compound & theory & equilibrium charge state at midgap [e] \\
\hline
substitutional In on the Sn site in a freestanding puckered SnSe monolayer & rev-vdW-DF2 & -1 \\